DFT results

formula & space group & case & method & remark & result \\
\hline
InTe (indium monotelluride) & I4/mcm & under +1% of biaxial strain in the (001) plane & AM05 & - & theoretical gap between the highest occupied and lowest unoccupied levels 0.000 eV \\
CsRbPdCl$_6$ & F$\bar{4}$3m & neutral V$_{Rb}$, 36-atom cell & B3LYP & - & theoretical gap between the highest occupied and lowest unoccupied levels 0.000 eV; largest local magnetic moment (spin contribution) 0.040 Bohr magnetons \\
marcasite-type RuTe2 & Pnnm & Ta substituting for Ru, 1 in 8 & DFT-PBE & - & theoretical gap between the highest occupied and lowest unoccupied levels 0.000 eV \\
InAlN$_2$ & P3m1 & O$_{N}$ (next to 1 Al and 3 In), under +1% of biaxial strain in the (0001) plane (on the ordered crystal's own axes), 25% O & DFT-PBE & - & theoretical gap between the highest occupied and lowest unoccupied levels 0.000 eV \\
CdZnO$_2$ & Pmn2$_1$ & Fe$_{Zn}$, 1 in 8 & optB88-vdW & doubtful: the moment doesn't fit the electron count, so bands are partly filled on this k-mesh & theoretical gap between the highest occupied and lowest unoccupied levels 0.000 eV \\
Li$_3$As (lithium arsenide) & P6/mmm & neutral V$_{As}$, 32-atom cell & PBE0 & - & theoretical gap between the highest occupied and lowest unoccupied levels 0.000 eV; cell spin magnetic moment 1 Bohr magnetons; largest local magnetic moment (spin contribution) 0.016 Bohr magnetons \\
In$_3$GaSe$_3$S & P3m1 & neutral V$_{Se}$ (site 2 of 3), 32-atom cell & hybrid DFT (HSE06) & - & theoretical gap between the highest occupied and lowest unoccupied levels 0.348 eV \\
LaCu2InO4 & C2/m & N substituting for O (2-fold site), under +2% of biaxial strain in the (001) plane (on the ordered crystal's own axes), 12.5% N & HSEsol & - & theoretical gap between the highest occupied and lowest unoccupied levels 1.466 eV; cell spin magnetic moment 1 Bohr magnetons; largest local magnetic moment (spin contribution) 0.422 Bohr magnetons \\
Cd$_2$Zn$_3$S$_3$Te$_2$ & R3m & Sb$_{Te}$ (site 2 of 2), 1 in 8 & DFT (LDA) & doubtful: the moment doesn't fit the electron count, so bands are partly filled on this k-mesh & theoretical gap between the highest occupied and lowest unoccupied levels 0.000 eV \\
Ni$_3$Zn$_2$O$_8$ & P6$_3$mc & neutral V$_{Zn}$ (4-fold site), 26-atom cell & DFT (r2SCAN) & - & theoretical gap between the highest occupied and lowest unoccupied levels 0.046 eV; theoretical largest gap near E$_F$ 0.215 eV \\
rhombohedral graphite (carbon) & - & N$_{C}$, under -0.75% of biaxial strain in the (0001) plane, 1.56% N & DFT-PBE & - & theoretical gap between the highest occupied and lowest unoccupied levels 0.000 eV \\
CdHgSSe & R3m & neutral Hg$_{Cd}$, 28-atom cell & DFT-PBE & - & theoretical gap between the highest occupied and lowest unoccupied levels 0.000 eV \\
Al$_2$BP$_3$ & I$\bar{4}$m2 & neutral P$_{i}$, 30-atom cell & DFT-PBE & - & theoretical gap between the highest occupied and lowest unoccupied levels 0.054 eV \\
SnGe$_7$ & I$\bar{4}$2m & neutral V$_{Sn}$, 32-atom cell & DFT (r2SCAN) & - & theoretical gap between the highest occupied and lowest unoccupied levels 0.000 eV \\
Sc$_4$AlN$_5$ & R$\bar{3}$m & - & RPBE & - & theoretical gap between the highest occupied and lowest unoccupied levels 0.168 eV \\
Mo$_4$S$_5$Se$_3$ & P3m1 & neutral V$_{S}$ (site 5 of 5), 36-atom cell & GFN1-xTB (tight binding) & doubtful: it relaxed to a cell whose proportions differ from the given one's by over 8% & theoretical gap between the highest occupied and lowest unoccupied levels 0.062 eV \\
lonsdaleite germanium & - & neutral V$_{Ge}$, 48-atom cell & WC & - & theoretical gap between the highest occupied and lowest unoccupied levels 0.000 eV \\
In2Ga3Sb5 & Cm & - & DFT-PBE & - & theoretical gap between the highest occupied and lowest unoccupied levels 0.000 eV \\
AgAuF$_4$ (silver tetrafluoroaurate) & I4/mcm & Zn$_{Ag}$, 1 in 4 & DFT (LDA) & doubtful & theoretical gap between the highest occupied and lowest unoccupied levels 0.000 eV \\
CdHg$_5$Te$_6$ & P1 & neutral Te$_{i}$, 24-atom cell & PBEsol+D3(BJ) & doubtful: the cell, or its vacuum, may be too small for this result & theoretical gap between the highest occupied and lowest unoccupied levels 0.000 eV \\
Mo4SSe7 & Pm & neutral Mo interstitial, 24-atom cell & PBE+D3(BJ) & - & theoretical gap between the highest occupied and lowest unoccupied levels 0.000 eV \\
Al2InGa3Sb6 & Cm & - & optB86b-vdW & - & theoretical gap between the highest occupied and lowest unoccupied levels 0.000 eV \\
TaNbP$_2$ & Imm2 & neutral Ta$_{Nb}$, 36-atom cell & rev-vdW-DF2 & - & theoretical gap between the highest occupied and lowest unoccupied levels 0.000 eV \\
Cd5HgSe5Te & P3m1 & neutral Te-on-Se antisite (site 5 of 5), 36-atom cell & DFT-PBEsol & - & theoretical gap between the highest occupied and lowest unoccupied levels 0.000 eV \\
SrTiO3 & R3m & neutral Sr vacancy, 35-atom cell & DFT-PBE & - & theoretical gap between the highest occupied and lowest unoccupied levels 0.000 eV \\
Ga5AlP3Sb3 & P3m1 & - & hybrid DFT (HSE06) & doubtful: the step to a band edge, which was taken from another method's bands, may not hold here & theoretical gap between the highest occupied and lowest unoccupied levels 0.000 eV \\
In$_2$Ga$_2$GeO$_8$ & P1 & Hg$_{Ga}$ (6-fold site), 1 in 4 & HSE06@PBE & - & theoretical gap between the highest occupied and lowest unoccupied levels 1.370 eV; cell spin magnetic moment 1 Bohr magnetons; largest local magnetic moment (spin contribution) 0.203 Bohr magnetons \\
In$_5$Ga$_3$N$_8$ & P$\bar{4}$ & neutral V$_{In}$ (site 4 of 4), 32-atom cell & DFT-PBE & - & theoretical gap between the highest occupied and lowest unoccupied levels 0.000 eV \\
MnAlO$_3$ & P$\bar{1}$ & Sn$_{Mn}$, 1 in 6 & hybrid DFT (HSE06) & - & theoretical gap between the highest occupied and lowest unoccupied levels 1.861 eV; cell spin magnetic moment 5 Bohr magnetons; largest local magnetic moment (spin contribution) 4.012 Bohr magnetons \\
Ge$_4$Si & C2/m & neutral V$_{Si}$, 30-atom cell & DFT-PBE & - & theoretical gap between the highest occupied and lowest unoccupied levels 0.000 eV \\
In2PSb & P3m1 & neutral P vacancy, 36-atom cell & DFT-PBE & - & theoretical gap between the highest occupied and lowest unoccupied levels 0.000 eV \\
Cd$_2$HgS$_2$Se & P3m1 & - & DFT-PBEsol & - & theoretical gap between the highest occupied and lowest unoccupied levels 0.000 eV \\